LAK on r2SCAN geometries gives an O atom (bonded to 2 In and 2 Zn; 3.84 Å from the defect) at an O vacancy (charge +2; the missing O was bonded to 1 In, 1 Ga and 2 Zn; nearest metals Zn at 2.2 Å, Zn at 2.4 Å, In at 2.4 Å, Ga at 3.0 Å and In at 3.6 Å) in amorphous-phase InGaZnO4 (remark: such values missed their lab check; a learned potential made the glass; includes a lasting rearrangement of the glass) an oxygen-17 quadrupolar coupling C_Q of 2.15 MHz.